Calculated properties

- tetragonal TiPtZn [P4mm]: GGA-PBEsol bulk modulus B 165 GPa